Ge(111), with one Br on each top Ge atom, etch step (*Ge)3GeBr + H(g) → (*Ge)2GeHBr + *Ge• (H• breaking the Ge-Ge back bond), 1.25 nm² cell
functional: HSE06-D3(BJ)//r2SCAN+rVV10
remark: its k-points omit Γ, so the gap may be too wide
calculated band gap of the thin slab before the reaction step, including surface states: 1.68 eV
highest occupied level of the slab relative to the vacuum level before reaction: -6.07 eV
E_LUMO − E_vac of the slab before reaction: -4.39 eV

OH-terminated α-cristobalite SiO2(101) with 4.9 OH nm⁻² as single silanols, reaction O-SiH2(NEt2)* + H2 → O-SiH3* + HNEt2 (co-reactant's ligand exchange; following O-H* + SiH2(NEt2)2 → O-SiH2(NEt2)* + HNEt2; the grafted Si is bonded to one O of the surface), slab area 1.63 nm² per cell
functional: HSE06-D3(BJ)//r2SCAN+rVV10
calculated thin-slab band gap including surface states before the reaction: 6.03 eV
highest occupied level of the slab relative to the vacuum level before the reaction: -6.91 eV
vacuum-referenced LUMO level of the slab prior to the reaction: -0.88 eV
calculated band gap Eg of the thin slab with surface states at the transition-state geometry: 4.88 eV
calculated gap between the highest occupied and lowest unoccupied levels of the reacted thin slab (surface states included, any gaseous product removed): 7.51 eV
top of the slab's occupied states referenced to vacuum after the step once any gaseous product has left: -8.80 eV

Si(110) surface with each topmost Si atom bonded to one H atom, etch step (*Si)(*SiH)Si(OH)2 + H2O(g) + NH3(g) → (*SiH)Si(OH)3 + *SiH + NH3(g) (H2O breaking the Si-Si back bond, with NH3 as the proton's relay; once the site has reacted with 1 H2O), supercell cross-section 1.25 nm²
functional: HSE06-D3(BJ)//r2SCAN+rVV10
remark: its k-points omit Γ, so the gap may be too wide
calculated band gap of the thin slab before the reaction step, including surface states: 2.48 eV
highest occupied level of the slab relative to the vacuum level before reaction: -5.43 eV
E_LUMO − E_vac of the slab before reaction: -2.95 eV
calculated electronic band gap of the thin slab model at the end of the step, including surface states, with any evolved gas removed: 2.55 eV
top of the slab's occupied states relative to vacuum at the end of the step, with any evolved gas removed: -5.62 eV
E_LUMO − E_vac of the slab (after the step, any gaseous product desorbed): -3.07 eV

(0001) face of β-Si3N4 bearing 6.0 NH2 and 6.0 NH per 100 Å², reaction N-AlMe(OiPr)* + N2H4 → N-Al(OiPr)(NHNH2)* + CH4 (co-reactant's ligand exchange; following N-H* + AlMe2(OiPr) → N-AlMe(OiPr)* + CH4; the grafted Al is bonded to one N and two NH2 of the surface), slab area 1.50 nm² per cell
functional: HSE06-D3(BJ)//r2SCAN+rVV10
calculated thin-slab band gap including surface states before the reaction: 4.31 eV
highest occupied level of the slab relative to the vacuum level before the reaction: -5.18 eV
vacuum-referenced LUMO level of the slab prior to the reaction: -0.87 eV
calculated gap between the highest occupied and lowest unoccupied levels of the reacted thin slab (surface states included, any gaseous product removed): 4.15 eV
top of the slab's occupied states referenced to vacuum after the step once any gaseous product has left: -4.86 eV
E_LUMO of the reacted slab vs. vacuum (any gas-phase product removed): -0.71 eV